Calculated properties

r2SCAN gives a neutral Cd interstitial (Cdᵢ) in Cd₄OF₆ [P4₂/nmc] (relative to the pure elements, supercell of 44 atoms) an energy of formation of 2.2 eV.
r2SCAN predicts that neutral antisite C on the Al sublattice (C_Al) in Al₂Mn₂LaC [P4/mmm] (relative to the pure elements, supercell of 24 atoms) (remark: doubtful: the cell may not be fully relaxed) has an energy of formation of 1.1 eV.
r2SCAN predicts that the neutral Ga vacancy (V_Ga) (site 2 of 8) in Ga₈N₃P₃Sb₂ [Pm] (relative to the pure elements, supercell of 32 atoms) (remark: doubtful: it includes the strain energy of another functional's geometry) has an energy of formation of 2.4 eV.
LDA gives the neutral Sb vacancy (V_Sb) in GaSc₄C₂Sb [P6̄m2] (relative to the pure elements, supercell of 32 atoms) (remark: doubtful: it includes the strain energy of another functional's geometry) an energy of formation of 1.8 eV.
optB88-vdW predicts that neutral antisite Na on the Au sublattice (Na_Au) in TiAu₃NaTe₄ [P4̄3m] (relative to the pure elements, supercell of 36 atoms) (remark: doubtful: it includes the strain energy of another functional's geometry) has an energy of formation of -1.0 eV.
PET-OMAD-S (machine-learned potential) gives a neutral Li interstitial in Ge3SSeTe [P1] (36-atom cell, from the pure elements) an energy of formation of -0.8 eV.
PBEsol gives the neutral Ru vacancy (V_Ru) (12-fold site) in Ru₇Zr₄Ge₆ [Im3̄m] (relative to the pure elements, supercell of 34 atoms) an energy of formation of 1.7 eV.
HSE06 gives the neutral Cu vacancy (V_Cu) (6-fold site) in Al₂Cu₉Sc [C2/m] (relative to the pure elements, supercell of 36 atoms) (remark: doubtful: it includes the strain energy of another functional's geometry) an energy of formation of -0.4 eV.
r2SCAN predicts that the neutral Ga vacancy (V_Ga) in GaAgTe₂ [R3m] (relative to the pure elements, supercell of 28 atoms) has an energy of formation of 0.8 eV.
r2SCAN+rVV10 gives the neutral Cr vacancy (V_Cr) in CrMoC [P3m1] (relative to the pure elements, supercell of 27 atoms) (remark: doubtful: it includes the strain energy of another functional's geometry) an energy of formation of 2.4 eV.
HSE06 gives a neutral As interstitial (Asᵢ) in Ti₄As₃ [I4̄3d] (As-rich limit, 28-atom supercell) (remark: doubtful: it includes the strain energy of another functional's geometry) an energy of formation of 4.3 eV.
WC gives the neutral H vacancy (V_H) in KHBr₂ [P6₃/mmc] (relative to the pure elements, supercell of 32 atoms) (remark: doubtful: it includes the strain energy of another functional's geometry) an energy of formation of 1.5 eV.
PET-MAD-S 1.6 (machine-learned potential) gives a neutral Mg vacancy in MgZrGa6 [P4/mmm] (32-atom cell, from the pure elements) an energy of formation of 0.2 eV.
SCAN+rVV10 gives a neutral H interstitial in Ti2IrGe2 [P4/mnc] (40-atom cell, from the pure elements) (remark: doubtful: it includes the strain energy of another functional's geometry) an energy of formation of 0.1 eV.
MACE-MPA-0 (machine-learned potential) gives neutral antisite Ta on the Nb sublattice (Ta_Nb) in Nb₃TaCa₃N₈ [R3̄m] (relative to the pure elements, supercell of 30 atoms) an energy of formation of -0.6 eV.
PET-OMat-S (machine-learned potential) predicts that the neutral Si vacancy (V_Si) (5-fold site) in Pt₄ScCa₂Si₃ [C222] (relative to the pure elements, supercell of 30 atoms) has an energy of formation of 1.9 eV.
r2SCAN gives a neutral Cr-on-Au antisite (site 2 of 3) in CrAu3 [I4/mmm] (32-atom cell, Cr-rich) an energy of formation of 0.2 eV.
LDA gives neutral antisite P on the Ga sublattice (P_Ga) (site 4 of 4) in Al₂Ga₄N₅P [Cm] (relative to the pure elements, supercell of 36 atoms) (remark: doubtful: it includes the strain energy of another functional's geometry) an energy of formation of 3.4 eV.
LDA gives the neutral Si vacancy (V_Si) (next to 2 Si and 2 Sn) in ordered Sn₀.₃₇₅Si₀.₆₂₅ [P4̄m2] (Sn-rich limit, 32-atom supercell) (remark: doubtful: it includes the strain energy of another functional's geometry) an energy of formation of 2.5 eV.
r2SCAN predicts that the neutral Zn vacancy (V_Zn) (14-fold site) in GaZn₃Y₄ [R3̄m] (relative to the pure elements, supercell of 32 atoms) has an energy of formation of 1.2 eV.
r2SCAN gives a neutral Ca-on-La antisite in CaLa2InO [P4/mmm] (30-atom cell, from the pure elements) an energy of formation of 0.0 eV.
PBEsol gives neutral antisite Ni on the Ru sublattice (Ni_Ru) in Al₆NiCo₃Ru₂ [Pmmm] (relative to the pure elements, supercell of 24 atoms) an energy of formation of 0.0 eV.
r2SCAN gives the neutral Zn vacancy (V_Zn) (site 1 of 2) in BiZn₃Pd₁₂ [P4/mmm] (relative to the pure elements, supercell of 32 atoms) an energy of formation of 2.4 eV.
LDA predicts that neutral antisite Ni on the In sublattice (Ni_In) (11-fold site) in In₄Ni₂Sc₃ [P6̄] (relative to the pure elements, supercell of 27 atoms) (remark: doubtful: it includes the strain energy of another functional's geometry) has an energy of formation of 0.8 eV.
rev-vdW-DF2 gives a neutral Mg-on-Pd antisite (site 1 of 4) in Mg2Pd9Au [P4/mmm] (24-atom cell, from the pure elements) (remark: doubtful: it includes the strain energy of another functional's geometry) an energy of formation of -1.6 eV.
MACE-MPA-0 (machine-learned potential) predicts that the neutral La vacancy (V_La) in La₂Mg₅Ca [C2/m] (relative to the pure elements, supercell of 32 atoms) (remark: doubtful: it relaxed to a cell whose proportions differ from the given one's by over 8%) has an energy of formation of 1.5 eV.
MACE-MPA-0 (machine-learned potential) gives the neutral Cs vacancy (V_Cs) in ZnCsAs [P6̄m2] (relative to the pure elements, supercell of 36 atoms) an energy of formation of 1.0 eV.
MACE-MPA-0 (machine-learned potential) gives the neutral O vacancy (V_O) (site 2 of 8) in ordered Zr₀.₅Ti₀.₅GeO₄ [Cm] (relative to the pure elements, supercell of 36 atoms) an energy of formation of 2.7 eV.
r2SCAN+rVV10 predicts that a neutral F interstitial (Fᵢ) in TiSrF₅ [C2/c] (relative to the pure elements, supercell of 28 atoms) has an energy of formation of -3.7 eV.
PBEsol predicts that the neutral B vacancy (V_B) in Pt₆CaB₂ [P3̄1m] (relative to the pure elements, supercell of 27 atoms) has an energy of formation of 2.0 eV.
rev-vdW-DF2 gives a neutral Cu interstitial in Pb4SnS5 [C2/m] (30-atom cell, from the pure elements) (remark: doubtful: it includes the strain energy of another functional's geometry) an energy of formation of 1.8 eV.
rVV10 predicts that the neutral C interstitial (Cᵢ) in HfNiP₂ [P4/nmm] (relative to the pure elements, supercell of 32 atoms) (remark: doubtful: it includes the strain energy of another functional's geometry) has an energy of formation of 3.7 eV.